Computed values

At the r2SCAN+rVV10 level, ordered Sn2Se0.5S2.5 (No. 12) (evaluated at temperature T = 300 K) shows a median free path (heat carriers) of 11 nm, a median speed (heat carriers) of 1.8 km/s and a median lifetime (heat carriers) of 6.1 ps.
According to r²SCAN, ordered Mg0.5Zn0.5S (No. 122) (remark: signs depend on the cell's orientation) has an ions' part of the Pockels coefficient (r41) of -0.01 pm/V and an ions' part of the Pockels coefficient (r63) of 0.06 pm/V.
At the r²SCAN level, MgGe(SO4)3 (No. 161) shows an elastic constant (C11) of 112 GPa, an elastic constant (C12) of 31.5 GPa, an elastic constant (C13) of 88.0 GPa, an elastic constant (C33) of 154 GPa, an elastic constant (C44) of 60.7 GPa and an elastic constant (C14) of -16.4 GPa.
According to HSE, CsUF6 (cesium hexafluorouranate(V)) (No. 148) has an electronic permittivity of 2.17, a refractive index of 1.47, a birefringence of 0.023, a reflectance below the gap of 0.037 and an electronic polarisability of 10.3 Å³ per formula unit.